According to r²SCAN, the Σ85 (13 1 0)[001] symmetric tilt grain boundary in bcc W has a shortest W-W distance of 2.59 Å.